Formula & Case & Method & Remark & Result \\
\hline
neutral He atom interacting with a neutral Re atom in vacuum & lowest state found, impact parameter b = 0, vs. E$_{cm}$ & scalar-relativistic Hartree-Fock & not checked against measurements & distance of closest approach r$_{0}$ at E = 300 eV 0.4749 angstrom; distance of closest approach r$_{0}$ at E = 1000 eV 0.2991 angstrom; distance of closest approach r$_{0}$ at E = 3000 eV 0.1836 angstrom \\
an isolated pair of neutral Zr atoms & lowest electronic state found, head-on collision, by centre-of-mass energy & scalar-relativistic PBE0 & not checked against measurements & distance of closest approach r$_{0}$ at E = 1 eV 1.778 angstrom; distance of closest approach r$_{0}$ at E = 3 eV 1.712 angstrom; distance of closest approach r$_{0}$ at E = 10 eV 1.577 angstrom; distance of closest approach r$_{0}$ at E = 30 eV 1.394 angstrom; distance of closest approach r$_{0}$ at E = 100 eV 1.146 angstrom; distance of closest approach r$_{0}$ at E = 300 eV 0.907 angstrom \\
neutral Mn atom interacting with a neutral Ag atom in vacuum & lowest state found, impact parameter b = 0, vs. E$_{cm}$ & scalar-relativistic CCSD(T) & not checked against measurements & distance of closest approach r$_{0}$ at E = 1000 eV 0.605 angstrom; distance of closest approach r$_{0}$ at E = 3000 eV 0.4258 angstrom \\
neutral Zn atom interacting with a neutral Pb atom in vacuum & lowest state found, impact parameter b = 0, vs. E$_{cm}$ & scalar-relativistic CCSD(T) & not checked against measurements & distance of closest approach r$_{0}$ at E = 300 eV 0.922 angstrom \\
neutral Tc atom interacting with a neutral W atom in vacuum & lowest state found, impact parameter b = 0, vs. E$_{cm}$ & scalar-relativistic Hartree-Fock & not checked against measurements; lacks spin-orbit coupling, which matters here & distance of closest approach r$_{0}$ at E = 3 eV 1.945 angstrom; distance of closest approach r$_{0}$ at E = 10 eV 1.642 angstrom; distance of closest approach r$_{0}$ at E = 30 eV 1.401 angstrom; distance of closest approach r$_{0}$ at E = 100 eV 1.158 angstrom \\
neutral Kr atom interacting with a neutral Bi atom in vacuum & lowest state found, impact parameter b = 0, vs. E$_{cm}$ & scalar-relativistic Hartree-Fock & not checked against measurements; lacks spin-orbit coupling, which matters here & distance of closest approach r$_{0}$ at E = 1 eV 2.951 angstrom; distance of closest approach r$_{0}$ at E = 3 eV 2.503 angstrom; distance of closest approach r$_{0}$ at E = 10 eV 1.976 angstrom; distance of closest approach r$_{0}$ at E = 30 eV 1.622 angstrom; distance of closest approach r$_{0}$ at E = 100 eV 1.270 angstrom \\
neutral Se atom interacting with a neutral W atom in vacuum & lowest state found, impact parameter b = 0, vs. E$_{cm}$ & scalar-relativistic PBE0 & not checked against measurements & distance of closest approach r$_{0}$ at E = 1000 eV 0.673 angstrom; distance of closest approach r$_{0}$ at E = 3000 eV 0.4985 angstrom \\
neutral In atom interacting with a neutral Tl atom in vacuum & lowest state found, impact parameter b = 0, vs. E$_{cm}$ & scalar-relativistic r2SCAN & not checked against measurements; lacks spin-orbit coupling, which matters here & distance of closest approach r$_{0}$ at E = 1 eV 2.167 angstrom; distance of closest approach r$_{0}$ at E = 3 eV 2.031 angstrom; distance of closest approach r$_{0}$ at E = 10 eV 1.807 angstrom; distance of closest approach r$_{0}$ at E = 30 eV 1.563 angstrom; distance of closest approach r$_{0}$ at E = 100 eV 1.285 angstrom \\
an isolated pair of neutral La atoms & lowest electronic state found, head-on collision, by centre-of-mass energy & scalar-relativistic r2SCAN & not checked against measurements; r2SCAN's free La atom has a configuration that isn't the lowest in CCSD(T) & distance of closest approach r$_{0}$ at E = 1 eV 2.140 angstrom; distance of closest approach r$_{0}$ at E = 3 eV 2.050 angstrom; distance of closest approach r$_{0}$ at E = 10 eV 1.866 angstrom; distance of closest approach r$_{0}$ at E = 30 eV 1.631 angstrom; distance of closest approach r$_{0}$ at E = 100 eV 1.326 angstrom \\
an isolated pair of neutral Li and Ta atoms & lowest electronic state found, head-on collision, by centre-of-mass energy & scalar-relativistic MP2 & not checked against measurements; lacks spin-orbit coupling, which matters here & distance of closest approach r$_{0}$ at E = 1 eV 1.848 angstrom; distance of closest approach r$_{0}$ at E = 3 eV 1.567 angstrom; distance of closest approach r$_{0}$ at E = 10 eV 1.241 angstrom; distance of closest approach r$_{0}$ at E = 30 eV 0.995 angstrom; distance of closest approach r$_{0}$ at E = 100 eV 0.738 angstrom \\
an isolated pair of neutral Cl and Zr atoms & lowest electronic state found, head-on collision, by centre-of-mass energy & scalar-relativistic ωB97M-V & not checked against measurements & distance of closest approach r$_{0}$ at E = 1000 eV 0.541 angstrom; distance of closest approach r$_{0}$ at E = 3000 eV 0.3688 angstrom \\
neutral C atom interacting with a neutral Au atom in vacuum & lowest state found, impact parameter b = 0, vs. E$_{cm}$ & scalar-relativistic Hartree-Fock & not checked against measurements & distance of closest approach r$_{0}$ at E = 3000 eV 0.3009 angstrom \\